DFT results

crystal  case  functional  remark  E(heaped or upright) − E(flat-lying) [eV]
5-atom Bi cluster on the bare InP(110) surface  unreacted with the surface  DFT (PBEsol)  the same calculation in r2SCAN+rVV10 missed its lab check; may include a change of the surface itself  0.01
Zn_n cluster (n = 2) adsorbed on a 1T-phase HfS2 monolayer  unreacted with the surface  rev-vdW-DF2  the same calculation in r2SCAN+rVV10 missed its lab check  0.13
a 3-atom Rh cluster on bare hexagonal La2O3(0001)  unreacted with the surface  r2SCAN+rVV10  this method missed its lab check  1.04
Co_2 on the α-cristobalite SiO2(101) surface, surface Cl concentration 4.9 nm⁻²  unreacted with the surface  r2SCAN+rVV10  this method missed its lab check; rests on an intact structure that is metastable against reacting with the surface; the flat form may be barely stable, or a saddle  0.16
Sb cluster with 4 atoms on Al(111)  unreacted with the surface  RPBE  the same calculation in r2SCAN+rVV10 missed its lab check  0.57
4-atom Bi cluster on clean Ge(100), p(2×2) asymmetric-dimer reconstruction  unreacted with the surface  rev-vdW-DF2  the same calculation in r2SCAN+rVV10 missed its lab check  0.20
Re_2 cluster on monolayer WS2  unreacted with the surface  rev-vdW-DF2  the same calculation in r2SCAN+rVV10 missed its lab check; rests on an intact structure that is metastable against reacting with the surface  -0.63
Mn_4/ZnO(10-10) (wurtzite, bare surface)  unreacted with the surface  rev-vdW-DF2  the same calculation in r2SCAN+rVV10 missed its lab check; rests on an intact structure that is metastable against reacting with the surface; the flat form isn't level  -0.04
Sn cluster with 3 atoms on Pt(111)  unreacted with the surface  r2SCAN+rVV10  this method missed its lab check; the program warned about an electronic state  2.87
3-atom Bi cluster on the bare ZrN(100) surface  unreacted with the surface  DFT (PBEsol)  the same calculation in r2SCAN+rVV10 missed its lab check; the program warned about an electronic state  1.12
Ru_4 cluster on the clean m-WO3(001) surface  unreacted with the surface  rev-vdW-DF2  the same calculation in r2SCAN+rVV10 missed its lab check; the flat form isn't level  1.07
Bi cluster with 4 atoms on a free-standing MoS2 single layer containing V_S at one in 16 top S sites  unreacted with the surface  r2SCAN+rVV10 in VASP  this method missed its lab check; only one of the forms has an atom in the vacancy  -2.03
Ta cluster with 5 atoms on Rh(111)  unreacted with the surface  r2SCAN+rVV10  this method missed its lab check; the program warned about an electronic state; the slab's magnetism may be an artefact  1.10
2-atom Sb cluster on the bare GaAs(110) surface  unreacted with the surface  DFT (PBEsol)  the same calculation in r2SCAN+rVV10 missed its lab check  1.06
a 6-atom Au cluster on β-Si3N4(10-10) with 4.5 NH2 and 4.5 NH per nm²  unreacted with the surface  r2SCAN+rVV10  this method missed its lab check  0.18
4-atom Mg cluster on bare Ta-terminated θ-TaN(0001)  unreacted with the surface  r2SCAN+rVV10  this method missed its lab check; the slab's magnetism may be an artefact; the heaped form may be barely stable, or a saddle  1.65